{"formula": "double perovskite La2MgGeO6", "xc": "r2SCAN", "magnetic moment per atom [μ_B/atom]": 0.00}
{"formula": "hexagonal HfMoN2", "sg": "#194", "xc": "HSE06", "magnetic moment per atom [μ_B/atom]": 0.00}
{"formula": "CoAl2O4", "sg": "Fd-3m", "xc": "HSE06", "magnetic moment per atom [μ_B/atom]": 0.00}
{"formula": "orthorhombic ScAsTe", "sg": "#62", "xc": "r²SCAN+D4", "magnetic moment per atom [μ_B/atom]": 0.00}
{"formula": "tetragonal Mn3Ni9Ga4", "sg": "#123", "xc": "r2SCAN", "magnetic moment per atom [μ_B/atom]": 0.95}
{"formula": "tetragonal Li2BaSiTe4", "sg": "#121", "xc": "r²SCAN+rVV10", "magnetic moment per atom [μ_B/atom]": 0.00}
{"formula": "LaGdO2", "sg": "I41/amd", "xc": "r2SCAN", "magnetic moment per atom [μ_B/atom]": 0.00}
{"formula": "orthorhombic Mn5Fe5Si6", "sg": "#38", "xc": "r2SCAN", "magnetic moment per atom [μ_B/atom]": 1.52}
{"formula": "Ti3SnO8", "sg": "P2", "xc": "r²SCAN+U+rVV10", "magnetic moment per atom [μ_B/atom]": 0.00}
{"formula": "tetragonal CsAlS2", "sg": "#140", "xc": "r2SCAN", "magnetic moment per atom [μ_B/atom]": 0.00}
{"formula": "monoclinic Ti3NbC", "sg": "#12", "xc": "r2SCAN", "magnetic moment per atom [μ_B/atom]": 0.00}
{"formula": "monoclinic Ti2VO4", "sg": "#12", "xc": "r²SCANh", "magnetic moment per atom [μ_B/atom]": 0.00}
{"formula": "wurtzite boron monophosphide", "xc": "r²SCAN+rVV10", "magnetic moment per atom [μ_B/atom]": 0.00}
{"formula": "monoclinic Sr4Nb5O15", "sg": "#12", "xc": "r2SCAN", "magnetic moment per atom [μ_B/atom]": 0.00}
{"formula": "rhombohedral Ho2Th", "sg": "#166", "xc": "r2SCAN", "remark": "4f moments left out", "magnetic moment per atom [μ_B/atom]": 0.00}
{"formula": "CrTeCl", "sg": "Pmmn", "xc": "r²SCAN+rVV10", "remark": "the magnetic order is undecided", "magnetic moment per atom [μ_B/atom]": 1.04}
{"formula": "Li2AgBi", "sg": "F-43m", "xc": "r²SCAN+rVV10", "magnetic moment per atom [μ_B/atom]": 0.00}
{"formula": "Na4CdP2", "sg": "R-3m", "xc": "r2SCAN", "magnetic moment per atom [μ_B/atom]": 0.00}
{"formula": "cubic RbBaCoH6", "sg": "#216", "xc": "r2SCAN", "magnetic moment per atom [μ_B/atom]": 0.00}
{"formula": "triclinic Sc4Zr3O12 (scandium zirconate)", "sg": "#2", "xc": "r2SCAN", "magnetic moment per atom [μ_B/atom]": 0.00}
{"formula": "tetragonal CaGeN", "sg": "#129", "xc": "r2SCAN", "magnetic moment per atom [μ_B/atom]": 0.00}
{"formula": "rhombohedral SrSiF6 (strontium fluorosilicate)", "sg": "#166", "xc": "r2SCAN", "magnetic moment per atom [μ_B/atom]": 0.00}
{"formula": "NbRhSn", "sg": "F-43m", "xc": "r2SCAN", "magnetic moment per atom [μ_B/atom]": 0.00}
{"formula": "cubic AgPF6 (silver(I) hexafluorophosphate)", "sg": "#225", "xc": "r²SCAN+rVV10", "magnetic moment per atom [μ_B/atom]": 0.00}